Task: estimate the rev-vdW-DF2 result for CHOH on Ru(0001) precovered with 1.3 ethylbenzene molecules per nm² (1.59 nm² cell, PhEt: ethylbenzene) (remark: an adsorbed state may be short-lived).
Answer: d_min(C–Ru), adsorbate C to surface Ru 2.05 Å, d_min(O–Ru), adsorbate O to surface Ru 2.25 Å, length of the C–H bond in the adsorbed state 1.10 Å, length of the C–O bond in the adsorbed state 1.50 Å and length of the O–H bond in the adsorbed state 0.98 Å

Task: estimate the rev-vdW-DF2//r²SCAN+rVV10 result for the etch step (*Ge)GeF3 + HF(g) + H2O(g) → *GeH + GeF4(g) + H2O(g) (HF breaking the last Ge-Ge back bond, with H2O as the proton's relay; once the site has reacted with 2 HF) on Si0.5Ge0.5(100) (2×1) reconstruction with one H on each atom of the dimers (surface unit cell of 1.22 nm²) (remark: r2SCAN+rVV10 missed its lab check on barriers; one random arrangement of the alloy).
Answer: reaction barrier with respect to the adsorbed reactant 2.03 eV, transition state energy with respect to the separated reactants 1.12 eV and ETS − E_products(ads) 0.73 eV

Q: What does HSE06-D3(BJ)//r²SCAN+rVV10 give for the ligand transfer F* + SOCl2 → Cl* + SOFCl, which hands Cl to a top Zn atom (originally bonded to 4 F and 1 O) on fluorinated wurtzite ZnO(10-10), with 11.9 F per nm² (1.34 nm² cell) (remark: r2SCAN+rVV10 missed its lab check on barriers; the product has a lower form; the surface is metastable, as it has a lower form)?
A: The overall activation barrier including product desorption (maximum energy increase from any state to a subsequent one) is 0.86 eV.

Task: estimate the PBE0-D3(BJ)//ωB97X-D3(BJ) result for the reaction PdO(OH)(g) + e⁻ → PdO⁻(g) + OH(g) (remark: not checked against measurements).
Answer: thermochemical threshold Eth(0 K) 1.20 eV

Q: What does scalar-relativistic r²SCAN give for the O–Y pair (neutral atoms, isolated) (lowest state found, positive when the dipole vector (− to +) points toward Y)?
A: The dipole moment function μ(R) at R = 0.45 Å is 0.70 D, the dipole moment function μ(R) at R = 0.5 Å is 0.74 D, the dipole moment function μ(R) at R = 0.6 Å is 0.46 D, the dipole moment function μ(R) at R = 0.7 Å is 1.19 D, the dipole moment function μ(R) at R = 0.8 Å is 0.49 D and the dipole moment function μ(R) at R = 0.9 Å is -4.26 D.

Q: What does ωB97M-V/C-PCM//B3LYP-D4 give for the aqueous oxidation of the Ge-H bond of GeH3-H by H2O2 (3 further explicit waters, etchant at 1 mol/L, one-step oxidation) (remark: this method missed its lab check; B3LYP-D4 and ωB97M-V disagree, so the saddle may be misplaced; probably too high, as this functional overestimates saddles with a long O-O bond; ωB97M-V's barriers for Ge and SiGe are far above those from measured etch rates)?
A: The overall free-energy barrier ΔG‡ (25 °C, largest climb from the reactants or any earlier minimum) is 176.2 kJ mol⁻¹ and the log10 of the per-bond transition state theory rate in s⁻¹ at 25 °C in 1 M etchant is -18.1.

Task: estimate the LAK on r²SCAN geometries result for an O atom (bonded to 1 In and 3 Zn; 1.97 Å from the defect) at interstitial H (charge -1; as a hydroxyl; nearest metals Ga at 2.3 Å, In at 2.4 Å, Zn at 2.7 Å, In at 2.7 Å and Zn at 2.8 Å) in a-In–Ga–Zn–O with cation ratio In:Ga:Zn = 2:1:2 (remark: such values missed their lab check; a learned potential made the glass; it may ionize in a larger cell; metals trap two of the electrons, and in HSE06 such forms are almost never as stable as charge +1).
Answer: ¹⁷O C_Q 2.69 MHz

Q: What does a collision-limit estimate on r²SCAN-D4//PBE0-D3(BJ) give for the gas-phase reaction SbH2(SMe) → SbH2 + SMe (remark: not checked against measurements)?
A: The common logarithm of an upper bound on the high-pressure-limit rate constant in s⁻¹ at 200 °C is -6.8, the common logarithm of an upper bound on the high-pressure-limit rate constant in s⁻¹ at 300 °C is -2.6 and the common logarithm of an upper bound on the high-pressure-limit rate constant in s⁻¹ at 400 °C is 0.4.